crystal optics for second-harmonic generation (r2SCAN's bands, shifted to HSE06's gap) run on TlVO2(TeO3) (Pna21), wavelength: 1064 finished: 1064 nm birefringence = 0.058, minimum phase-matchable second-harmonic wavelength λSH = 695 nm
HSE run on CuI (P3m1) finished: calculated electronic band gap = 2.96 eV [expt.: CuI (F-43m): band gap 3.0 eV]
anisotropic Eliashberg theory in r2SCAN run on LiPb3 (Pm-3m) finished: r2SCAN superconducting critical temperature from the anisotropic Eliashberg equations = 6.6 K
r²SCAN run on Tm2S3 (P21/m) (remark: 4f moments left out) finished: total magnetic moment per atom = 0.00 μB per atom
PBE0 run on LiTaOF4 (Imm2) finished: calculated direct gap Eg^dir = 7.19 eV, volumetric mass density = 4.71 g/cm3
GGA-PBEsol run on SnTa2Se4 (R-3m) finished: Allen–Dynes logarithmic average frequency = 8.1 meV, defect-free London length λL = 79 nm, intrinsic coherence length ξ0 = 38 nm, Fermi-surface variation of the superconducting energy gap Δ = 65 %, electron–phonon coupling constant times mean square phonon energy = 160 meV²
r²SCAN run on InSe (I4/mcm) finished: calculated electronic band gap = 0.23 eV [expt.: InSe (phase not stated): band gap 1.3 eV (298 K, direct, bulk)]
r²SCAN run on Mg2RhP (P63/mmc) finished: calculated electronic band gap = 0.00 eV
r2SCAN, averaged at 300 K run on InSnSeCl (Pmn21) finished: direction-averaged hole mass = 0.23 m₀
r²SCAN run on BiTh2O2 (I4/mmm) finished: largest atom-resolved magnetic moment = 0.13 μ_B, magnitude of the spin polarization at the Fermi level = 93 %
r²SCAN run on α-SnO (P4/nmm) finished: calculated electronic band gap = 0.37 eV [expt.: band gap 0.7 eV (indirect, approximate)]
PBEsol, Reuss's bound at 300 K run on Mg2Pd5CdPb2 (I4/m) finished: PBEsol-calculated K_Reuss at 300 K = 105 GPa